Simulation summary

According to SevenNet-l3i5+D3(BJ) (machine-learned potential), Zn4Ta2O9 (P-3c1, trigonal) (+3% (10-10) biaxial strain) has a strain energy per atom of 13.12 meV per atom and an avg. in-plane stress (+ = tension) of 6.154 GPa.